Computed values

HSE06 (partly with r2SCAN force constants) + T-matrix and Boltzmann transport predicts that Ga replacing B in zinc blende BP (space group No. 216) (charge-neutral) (remark: the same calculation in r2SCAN missed its lab check) has a threshold defect concentration (lowering the lattice thermal conductivity at 300 K by 10%) of 1.4e+18 cm⁻³ and a threshold defect concentration (lowering the lattice thermal conductivity at 300 K by 50%) of 3.4e+19 cm⁻³.
HSE06 (partly with r2SCAN force constants) + T-matrix and Boltzmann transport predicts that In replacing C in 4H-SiC (4H polytype, hexagonal carbon site, q = +1, 2 unpaired spins, without phonon-carrier scattering, orientation-averaged) (remark: the same calculation in r2SCAN missed its lab check on dopants that give free carriers; the defect's scattering is probably a little low; leaves out scattering by the defect's spin or reorientation; from a small supercell, whose images affect the defect strongly) has a threshold defect concentration (lowering the lattice thermal conductivity at 300 K by 10%) of 1.5e+18 cm⁻³ and a threshold defect concentration (lowering the lattice thermal conductivity at 300 K by 50%) of 2.4e+19 cm⁻³.
r2SCAN + T-matrix and Boltzmann transport gives the arsenic monovacancy (V_As) in zinc blende InAs (space group No. 216) (defects of charge +3, ignoring scattering from mobile carriers) (remark: this method missed its lab check on dopants that give free carriers; the defect's scattering is probably a little low; the host's gap nearly or wholly closes in this functional; a lower structure may have been missed; this charge state may not be the stable one) a threshold defect concentration (lowering the lattice thermal conductivity at 300 K by 10%) of 1.9e+18 cm⁻³ and a threshold defect concentration (lowering the lattice thermal conductivity at 300 K by 50%) of 3.3e+19 cm⁻³.
PBEsol (partly with r2SCAN force constants) + T-matrix and Boltzmann transport predicts that Au replacing In in zinc blende InP (neutral defect with 2 unpaired electrons) (remark: the same calculation in r2SCAN missed its lab check; leaves out scattering by the defect's spin or reorientation; from a small supercell, whose images affect the defect strongly; sensitive to a small gap between the defect's levels) has a threshold defect concentration (lowering the lattice thermal conductivity at 300 K by 10%) of 9e+17 cm⁻³ and a threshold defect concentration (lowering the lattice thermal conductivity at 300 K by 50%) of 1.8e+19 cm⁻³.
HSE06 (partly with r2SCAN force constants) + T-matrix and Boltzmann transport gives As replacing Al in cubic AlP (charge-neutral) (remark: the same calculation in r2SCAN missed its lab check; from a small supercell, whose images affect the defect strongly) a threshold defect concentration (lowering the lattice thermal conductivity at 300 K by 10%) of 1.9e+18 cm⁻³ and a threshold defect concentration (lowering the lattice thermal conductivity at 300 K by 50%) of 3.9e+19 cm⁻³.
PBEsol (partly with r2SCAN force constants) + T-matrix and Boltzmann transport predicts that As on Ga's site in ZnInGaO4 (space group R3m) (ordered model, charge +2, no free-carrier scattering, averaged over directions) (remark: the same calculation in r2SCAN missed its lab check on dopants that give free carriers; the defect's scattering is probably a little low; the real, disordered material conducts heat much less well) has a threshold defect concentration (lowering the lattice thermal conductivity at 300 K by 10%) of 1.1e+20 cm⁻³.
r2SCAN + T-matrix and Boltzmann transport gives Hf on Ge's site in diamond-cubic Ge (space group Fd-3m) (neutral, Hf relaxed off the site, like an interstitial beside a vacancy) (remark: this method missed its lab check; rough, as its electronic state depends on the k-points) a threshold defect concentration (lowering the lattice thermal conductivity at 300 K by 10%) of 1.5e+18 cm⁻³ and a threshold defect concentration (lowering the lattice thermal conductivity at 300 K by 50%) of 2.7e+19 cm⁻³.
HSE06 (partly with r2SCAN force constants) + T-matrix and Boltzmann transport predicts that Ca replacing Ga in wurtzite GaN (defects of charge -1, no scattering by free electrons or holes, mean over crystal directions) (remark: the same calculation in r2SCAN missed its lab check on dopants that give free carriers; the defect's scattering is probably a little low) has a threshold defect concentration (lowering the lattice thermal conductivity at 300 K by 10%) of 1.1e+19 cm⁻³ and a threshold defect concentration (lowering the lattice thermal conductivity at 300 K by 50%) of 1.4e+20 cm⁻³.
PBEsol (partly with r2SCAN force constants) + T-matrix and Boltzmann transport gives a substitutional F impurity in Si-I (charge-neutral, 1 unpaired spin, F relaxed off-center to an interstitial-like position next to a vacancy) (remark: the same calculation in r2SCAN missed its lab check; leaves out scattering by the defect's spin or reorientation; rough, as its spin state depends on the k-points; rough, as an atom is too loosely held to be harmonic) a threshold defect concentration (lowering the lattice thermal conductivity at 300 K by 10%) of 8.6e+17 cm⁻³ and a threshold defect concentration (lowering the lattice thermal conductivity at 300 K by 50%) of 2.3e+19 cm⁻³.
r2SCAN + T-matrix and Boltzmann transport gives C on Sb's site in AlSb (space group F-43m) (charge -1, no free-carrier scattering) (remark: this method missed its lab check on dopants that give free carriers; the defect's scattering is probably a little low) a threshold defect concentration (lowering the lattice thermal conductivity at 300 K by 10%) of 2.7e+18 cm⁻³ and a threshold defect concentration (lowering the lattice thermal conductivity at 300 K by 50%) of 4.9e+19 cm⁻³.
PBEsol (partly with r2SCAN force constants) + T-matrix and Boltzmann transport gives Ti on Hf's site in monoclinic HfO2 (space group P21/c) (neutral, averaged over directions) (remark: the same calculation in r2SCAN missed its lab check; the host's anharmonic force constants fit less well than usual) a threshold defect concentration (lowering the lattice thermal conductivity at 300 K by 10%) of 1.6e+20 cm⁻³.
HSE06 (partly with r2SCAN force constants) + T-matrix and Boltzmann transport predicts that Mg replacing B in cubic BAs (space group No. 216) (defects of charge -1, ignoring scattering from mobile carriers) (remark: the same calculation in r2SCAN missed its lab check on dopants that give free carriers) has a threshold defect concentration (lowering the lattice thermal conductivity at 300 K by 10%) of 3.4e+17 cm⁻³ and a threshold defect concentration (lowering the lattice thermal conductivity at 300 K by 50%) of 3.7e+18 cm⁻³.
HSE06 (partly with r2SCAN force constants) + T-matrix and Boltzmann transport predicts that Al replacing Ga in zinc blende GaSb (charge-neutral) (remark: the same calculation in r2SCAN missed its lab check) has a threshold defect concentration (lowering the lattice thermal conductivity at 300 K by 10%) of 9.6e+19 cm⁻³.
HSE06 (partly with r2SCAN force constants) + T-matrix and Boltzmann transport predicts that Si on B's site in BN (space group F-43m) (charge +1, no free-carrier scattering) (remark: the same calculation in r2SCAN missed its lab check on dopants that give free carriers; the defect's scattering is probably a little low) has a threshold defect concentration (lowering the lattice thermal conductivity at 300 K by 10%) of 9.8e+18 cm⁻³ and a threshold defect concentration (lowering the lattice thermal conductivity at 300 K by 50%) of 2e+20 cm⁻³.
r2SCAN + T-matrix and Boltzmann transport predicts that Cl on N's site in wurtzite AlN (space group P63mc) (charge +2, no free-carrier scattering, averaged over directions) (remark: this method missed its lab check on dopants that give free carriers; the defect's scattering is probably a little low) has a threshold defect concentration (lowering the lattice thermal conductivity at 300 K by 10%) of 5.7e+18 cm⁻³ and a threshold defect concentration (lowering the lattice thermal conductivity at 300 K by 50%) of 9.7e+19 cm⁻³.
HSE06 (partly with r2SCAN force constants) + T-matrix and Boltzmann transport predicts that Al replacing Zn in wurtzite ZnO (defects of charge +1, no scattering by free electrons or holes, mean over crystal directions) (remark: the same calculation in r2SCAN missed its lab check on dopants that give free carriers; the defect's scattering is probably a little low) has a threshold defect concentration (lowering the lattice thermal conductivity at 300 K by 10%) of 5.6e+19 cm⁻³ and a threshold defect concentration (lowering the lattice thermal conductivity at 300 K by 50%) of 7.4e+20 cm⁻³.